DFT results

[HISS+SOC] AuCu4Sn3 (Pmm2): atomic volume = 18.2 A^3/atom
[DFT (PBEsol)] K2CaMgP2 (P-4m2): electron effective mass = 0.21 m0